Simulation summary

Q: What does r2SCAN+rVV10 give for the reaction Y-O-H* + AlMe3 → Y-O-AlMe2* + CH4 (next cycle's ligand exchange; following O-H* + YCp3 → O-Y(C5H5)2* + CpH and then O-Y(C5H5)2* + H2O → O-Y(C5H5)(OH)* + CpH and then O-Y(C5H5)(OH)* + H2O → O-Y(OH)2* + CpH; the grafted Y is bonded to three O and one OH of the surface) on α-cristobalite SiO2(101) with 4.9 single silanols per nm² (1.63 nm² cell) (remark: a surface group had already gained or lost an atom, unlike in the equation; the starting fragment isn't quite the equation's)?
A: The highest occupied orbital energy E_HOMO of the unreacted slab (vacuum level at zero) is -6.86 eV, the slab ε_LUMO referenced to the vacuum level (before reaction) is -1.23 eV and the surface-normal dipole of the simulation cell at the TS minus that of the surface before reaction (positive outwards) is 0.13 e Å.